Simulation summary

r²SCAN ΔSCF on r²SCAN+rVV10 geometries predicts that a C atom (in C5H5Mg; bonded to H, 2 C and Mg; one of 5 alike) of reacted MgCp2 (turned into C10H10ClMg (with Cl from the slab, on Cl and Si)) on Si0.5Ge0.5(100)-(2×1), with one Cl on each dimer atom (coverage 0.82 per nm²) (remark: its lab check passed, but had no case like this; one random arrangement of the alloy; other products may be lower) has a C 1s binding energy (referenced to the vacuum level of the adsorbate-free surface, calibrated to one measured line) of 289.35 eV.